P substituting for Ni at the coincidence interface of Pnma NiSi(010) with Ta-terminated WC-type TaN(0001), substituting on the most open Ni site, one solute atom per 1.42 nm², matched at 5:19 surface cells, rotated by 7.4°, TaN strained by 3.5% and -3% by r2SCAN meta-GGA (remark: not checked against measurements; an idealized interface, with no sites tried inside the TaN) -> E_seg relative to a substitutional site in bulk NiSi (negative if bound) -2.40 eV
amorphous In-Ga oxide (In:Ga = 2:1), O atom (bonded to 3 In; 2.72 Å from the defect) at an O vacancy with one H 4.3 Å away (charge -1; as H on metal; the missing O was bonded to 2 In and 1 Ga; the metals nearest to the vacant site are In at 1.8 Å, In at 2.0 Å, In at 2.2 Å, In at 2.3 Å and In at 3.8 Å) by LAK on r2SCAN geometries (remark: such values missed their lab check; a learned potential made the glass; it may ionize in a larger cell; metals trap two of the electrons, and in HSE06 such forms are almost never as stable as charge +1) -> electric quadrupole coupling constant C_Q of the O-17 nucleus 5.59 MHz
structurally rearranged, initially clean (001) face of monoclinic ZrO2 that has adsorbed 16.8 HF molecules per square nanometer, simulation cell with a 1.07 nm² cross-section parallel to the surface by r2SCAN+rVV10 (remark: a rebuilt layer, which a real surface needn't reach) -> HOMO level of the slab's upper half relative to vacuum -8.12 eV, conduction band edge of the slab's upper half on the absolute (vacuum) scale -3.38 eV
niobium disilicide (NbSi2) [P6222], vacancy-mediated Mn diffusion, replacing niobium, with a niobium-site vacancy as its partner by RPBE on r2SCAN geometries (remark: not checked against measurements) -> solute–vacancy binding energy (positive = attractive) 0.25 eV
tungsten mononitride (WN) [Pm-3m], point defect Cl_i, host N forced off its site and replaced there by Cl, exposed to 1 bar HCl + 1 bar H2, compound formation suppressed by PBEsol on rescaled r2SCAN geometries (remark: not checked against measurements; the lowest interstitial has a host atom off its site, which may take a high barrier to reach; in the undisturbed crystal it would dissolve less, bind to vacancies much more strongly and perhaps move faster) -> log10 of the chlorine solubility (atoms per host atom) at 100 °C -57.7, log10 of the chlorine solubility (atoms per host atom) at 400 °C -34.1, log10 of the chlorine solubility (atoms per host atom) at 800 °C -23.0
Si(100)-(2×1), with one NH2 and one H on each dimer, and every NH2 on the same side of the row, etch step (*Si)2(*SiH)Si(NH2) + HBr(g) → (*Si)2SiBr(NH2) + *SiH2 (HBr breaking the Si-Si dimer bond), 1.18 nm² cell by HSE06-D3(BJ)//r2SCAN+rVV10 with a ωB97M-V cluster correction (remark: not checked against measurements) -> relative energy of the product (separated reactants = 0) -1.24 eV
interstitial H in amorphous In2O3 (in cells of 150 atoms), structure 4, 150 atoms per cell by r2SCAN + transition-state theory (remark: a learned potential made the glass; the activation energy is too high, to judge by measurements on In-Ga-Zn oxides) -> log D (base 10, D in cm²/s) for the +1 charge state at 100 °C -17.4, log D (base 10, D in cm²/s) for the +1 charge state at 200 °C -14.1, log D (base 10, D in cm²/s) for the +1 charge state at 300 °C -11.9, log D (base 10, D in cm²/s) for the +1 charge state at 400 °C -10.4
bare NiAl(110), C atom (bonded to 3 H and N; one of 8 alike) of intact adsorbed Zr(NMe2)4, coverage 1.08 per nm² by PBEsol ΔSCF on r2SCAN+rVV10 geometries (remark: not checked against measurements) -> core-level C 1s binding-energy shift (relative to C bonded to 3 H and N in gaseous Zr(NMe2)4, a mean over 8 such atoms, after adding the adsorbate-free surface's work function) -0.76 eV
bond cleavage in W(CH3)6* forming W(CH2)(CH3)5* + H* on Si-terminated tetragonal WSi2(112) after preadsorption of 7.2 H atoms nm⁻², 1.24 nm² of surface per periodic cell by optB88-vdW//rev-vdW-DF2 (remark: the same calculation in rev-vdW-DF2 missed its lab check on clean surfaces' barriers; only an estimate, as no saddle converged; the clean surface's value is doubtful) -> change in transition-state energy from the clean surface, with both energies relative to the gas 0.01 eV
Au(111) clean surface, reaction AlMe3 → AlMe2* + Me* (dissociative adsorption), cell cross-section 1.16 nm² parallel to the surface by r2SCAN+rVV10 -> Bader net atomic charge on the reacting Al atom, transition state 2.25 e, Bader net atomic charge on the reacting C atom, transition state -0.18 e
hexagonal lanthana [P-3m1], Y_La–Hf_La complex, charge 0, spin 1/2, about C1 symmetry, nucleus: La with 7 O at 2.34 to 2.75 Å, 3.85 Å from the atom with the most spin by r2SCAN on HSE06 geometries (remark: the isotropic part lacks core polarization) -> ¹³⁹La Fermi contact hyperfine coupling 19.1 MHz, axial component T of the ¹³⁹La A-tensor (A∥ = a_iso + 2T) -0.40 MHz
a-In–Ga–Zn–O with cation ratio In:Ga:Zn = 1:4:1, Ga atom (bonded to 4 O; 3.55 Å from the defect) at an O vacancy (charge 0; the missing O was bonded to 1 In and 2 Ga; nearest metals Ga at 1.3 Å, In at 1.9 Å, Ga at 2.0 Å, Zn at 3.3 Å and Ga at 3.4 Å) by HSE06 on r2SCAN geometries (remark: such values missed their lab check; a learned potential made the glass) -> ⁷¹Ga quadrupolar coupling constant C_Q -17.9 MHz
wurtzite Al0.67Sc0.33N(0001) thin-film capacitor with its top and bottom Mo(110) electrodes shorted together, 8 cation planes thick, ordered alloy with zigzag chains of the rarer cation, bcc Mo strained to fit the film, abrupt single-domain model, with Ta in place of the metal of the electrode's first plane at its top interface, polarized away from the top interface by LDA on r2SCAN+rVV10 geometries (remark: not checked against measurements) -> out-of-plane internal field E_int in the film (positive if parallel to the polarization) 3.6 MV/cm
the reaction MoCl* → Mo* + Cl* on Si-terminated Mo3Si(110) precovered with 5.9 O per nm², 1.35 nm² cell by r2SCAN+rVV10//rev-vdW-DF2 (remark: the same calculation in rev-vdW-DF2 missed its lab check on clean surfaces' barriers; the barrier may be too high, as the path starts above the reactants' lowest state; the layer rearranges into a higher form than its reference, and a lower one may exist) -> barrier height from the adsorbed reactant to the transition state 1.18 eV, change in transition-state energy from the clean surface, with both energies relative to the gas -0.18 eV
bare TiN(100) surface, C atom (bonded to 3 F and C; one of 2 alike) of intact adsorbed hexafluoroacetylacetone (enol), at a coverage of 0.86/nm² by RPBE ΔSCF on r2SCAN+rVV10 geometries (remark: not checked against measurements; at best metastable, as a reacted form is lower) -> core-level C 1s binding-energy shift (relative to C bonded to 3 F and C in gaseous Hhfac, a mean over 2 such atoms, after adding the adsorbate-free surface's work function) -4.04 eV
cubic SrTiO3 (Pm-3m) doped with Sb on 12.5% of the Ti sites (2.1×10²¹ cm⁻³), periodic neutral impurities, r2SCAN lattice of the undoped host, spin-orbit coupling neglected by r2SCAN meta-GGA (remark: the same calculation in HSE06 missed its lab check; forms that distort the whole host were lower) -> computed ΔEg (undoped host, same electron density, jellium background) 0.177 eV, optical mass m_opt with the donors replaced by host atoms and jellium at the same free-electron count 0.790 mₑ, unscreened plasma energy Ep of the undoped host with an equal conduction-electron density on a uniform positive background 1.91 eV
tantalum carbide (TaC) [Fm-3m], vacancy-mediated Bi diffusion, replacing tantalum, with a tantalum-site vacancy as its partner by r2SCAN meta-GGA -> bismuth Bader net charge in the minimum-energy state 1.47 e, magnetic moment of Bi in the lowest-energy state 0 μB, ΔV_rel (ground state) 7.9 Å3, shortest Bi-C distance in the lowest-energy state 2.25 Å
W(110), with half a layer of O in threefold hollows (2×1), surface W atom (bonded to 2 O and 10 W, and to C of the adsorbate; 1.2 Å below the adsorbate-free surface's top heavy atom) beside reacted Mo(CO)6 (split into C5MoO5 (on O) and CO (on W)), coverage 0.88 per nm² by r2SCAN+rVV10 (remark: other products may be lower) -> min. W-O bond distance 2.06 Å, maximum W–O bond length 2.08 Å, smallest bond length d(W–W) 2.65 Å, maximum W–W bond length 3.26 Å, W–C bond length to the adsorbate 2.56 Å
bare Co(0001), Cl atom (bonded to 3 Co of the surface) of the adsorbed product of the step WCl5 → WCl4* + Cl*, coverage 1.19 per nm² by r2SCAN on r2SCAN+rVV10 geometries (remark: the program warned about the relaxation's electronic state; the product may have lower forms) -> initial-state Bader charge of Cl (no core hole) -0.53 e, Bader charge on Cl in the core-hole state, including the charge of the hole -0.03 e, adsorbate Bader electron gain in the core-hole state (overstates charge transfer) 0.62
N2H4(ads) on CO-precovered Rh(111) with a CO areal density of 9.9 × 10^14 cm⁻², 1.01 nm² of surface per periodic cell by rev-vdW-DF2 (remark: this method missed its lab check on clean surfaces) -> adsorption energy (negative values indicate binding) -2.08 eV, ΔE_ads relative to the clean surface (positive = weaker adsorption) -0.52 eV
SiClI* dissociation to SiCl* and I* on Mo/Si-terminated t-MoSi2(110) by harmonic transition-state theory on r2SCAN+rVV10//rev-vdW-DF2 (remark: the same calculation in rev-vdW-DF2 missed its lab check on barriers; no saddle, as the path falls straight to the products) -> log10(k1/s⁻¹), forward step, T = 200 °C 11.4, log10(k1/s⁻¹), forward step, T = 300 °C 11.6, log10(k1/s⁻¹), forward step, T = 400 °C 11.8, log10 kb (s⁻¹ per site, unit coverages) at 300 °C 8.4
Ni(iPr-dad)2 adsorbed on Ni/Si-terminated NiSi(111) precovered with 7.8 Ni per nm², 1.54 nm² cell, iPr-dad: 1,4-diisopropyl-1,4-diazabutadiene by rev-vdW-DF2 -> Ni-C bond length of the adsorbed species 1.98 Å
a-In–Ga–Zn–O with cation ratio In:Ga:Zn = 3:2:1, H atom (neighbours Zn at 1.74 Å (which has 4 O), In at 1.94 Å (4 O); nearest O at 2.72 and 2.81 Å) at an O vacancy holding one H (charge 0; as H on metal; the missing O was bonded to 2 In, 1 Ga and 1 Zn; nearest metals Zn at 1.9 Å, Ga at 2.0 Å, In at 2.5 Å, In at 3.0 Å and In at 3.6 Å) by LAK on r2SCAN geometries (remark: a learned potential made the glass; it may ionize in a larger cell; this form is never the stable one in HSE06) -> s-like net spin within the atom's PAW radius 0.022 electrons
SiH3CH3(ad) → SiH2CH3(ad) + H(ad) on Co/Si-terminated CoSi(100) precovered with 8.5 × 10¹⁴ Cl atoms/cm², 1.17 nm² of surface per periodic cell by optB88-vdW//rev-vdW-DF2 (remark: the same calculation in rev-vdW-DF2 missed its lab check on clean surfaces' barriers; the surface itself rearranges) -> barrier height from the adsorbed reactant to the transition state 1.20 eV, transition-state energy referenced to the vapour-phase reactant 0.83 eV
monoclinic (P21/c) Hf0.5Zr0.5O2 with Sr on 6.25% of the cation sites and Ta on 12.5% of the cation sites, stress-free, one quasi-random Hf13Zr13Ta4Sr2O64 cell by r2SCAN+rVV10 -> average low-frequency dielectric constant at constant strain 19.8, smallest eigenvalue of the static εr tensor at zero strain change 15.8, middle principal static relative permittivity at fixed strain 21.1, largest principal static dielectric constant at fixed strain 22.5
wurtzite GaN [P63mc], F on N's site next to Zn on Ga's site, charge -1, atom: Zn with 3 N at 1.96 to 1.99 Å and 1 F at 2.08 Å, part of the defect by r2SCAN ΔSCF (remark: such values missed their lab check, which had only other elements) -> Zn 2p core-level binding energy shift relative to substitutional Zn on the Ga site in charge state -1 0.62 eV, initial-state Zn 2p binding-energy shift with respect to the Zn_Ga defect with charge -1 0.58 eV, final-state relaxation contribution to the Zn 2p BE shift (reference: Zn on the Ga sublattice at charge -1) 0.04 eV
amorphous Al2O3 with one added Ta atom, lowest-energy site per supercell, averaged over supercells by DD-PBE0 on r2SCAN geometries (remark: not checked against measurements; a learned potential made the glass) -> trap level Et − Ev (+4/+3) 3.86 eV, trap level Et − Ev (+3/+2) 4.61 eV, trap level Et − Ev (+2/+1) 5.35 eV, trap level Et − Ev (+1/0) 5.63 eV
CaMgSi2O6 (amorphous), one triplet O2 molecule, at rest in the deepest energy well of a single cell, centered 1.71 Å from the closest atom of the undisturbed matrix, with a closest contact of 2.46 Å between O and Ca by r2SCAN+rVV10 (remark: a learned potential made the glass; bonds of the glass change; the search can miss sites where the gas takes an electron or reacts) -> net charge of the molecule from Bader analysis -0.20 e, retained fraction of the free molecule's spin moment, m/m_free 0.91, molecular bond length 1.245 Å, largest single-atom displacement of the glass network 2.09 Å, strain energy E_strain of the host glass 0.40 eV, deformation energy E_def remaining after guest removal 0.05 eV
a-In–Ga–Zn–O with cation ratio In:Ga:Zn = 3:1:1, O atom (bonded to 1 In and 2 Ga; 3.64 Å from the defect) at interstitial H (charge -1; as a hydroxyl; nearest metals Ga at 2.4 Å, Ga at 2.4 Å, In at 3.0 Å, In at 3.0 Å and Zn at 3.3 Å) by r2SCAN meta-GGA (remark: such values missed their lab check; a learned potential made the glass; metals trap two of the electrons, and in HSE06 such forms are almost never as stable as charge +1; includes a lasting rearrangement of the glass) -> electric quadrupole coupling constant C_Q of the O-17 nucleus 5.74 MHz, asymmetry parameter η of the electric field gradient tensor 0.60
a-In–Ga–Zn–O with cation ratio In:Ga:Zn = 1:1:2, In atom (bonded to 6 O; 3.08 Å from the defect) at interstitial H (charge -1; as a hydroxyl; nearest metals Zn at 2.5 Å, Zn at 2.5 Å, Zn at 2.7 Å, Ga at 2.8 Å and In at 3.1 Å) by LAK on r2SCAN geometries (remark: such values missed their lab check, which had only other elements; a learned potential made the glass; it may ionize in a larger cell; metals trap two of the electrons, and in HSE06 such forms are almost never as stable as charge +1; includes a lasting rearrangement of the glass) -> ¹¹⁵In quadrupolar coupling constant C_Q 152 MHz
MgO [Fm-3m], Au on Mg's site, charge 0, spin 1/2, about D4h symmetry, nucleus: O with 5 Mg at 2.04 to 2.15 Å and 1 Au at 2.19 Å, 2.19 Å from the atom with the most spin, mean of 4 alike by r2SCAN on HSE06 geometries -> ¹⁷O quadrupole coupling constant -3.81 MHz, net unpaired spin inside the atomic Voronoi polyhedron 0.119 electrons
bare tetragonal SrTiO3(001), SrO-ended, ordered monolayer of the carboxylic acid C19H38O2 (R-COOH → RCOO* + H*, R = octadecyl, H* on a surface anion) by r2SCAN+rVV10 on rev-vdW-DF2 geometries (remark: not checked against measurements; a small difference, which magnifies errors) -> grafting energy per additional molecule between grafting densities of 3.30 and 4.95 nm⁻² (negative = favourable) -3.1 eV